First-principles data

reduced-density amorphous InGaZnO4 (ρ = 5.53 g cm⁻³), Zn atom (bonded to 4 O at 1.93 to 2.01 Å), sample 1, generated by quenching, no defect introduced by LAK on r2SCAN geometries (remark: such values missed their lab check; a learned potential made the glass) → nuclear quadrupole coupling constant C_Q of ⁶⁷Zn 28.1 MHz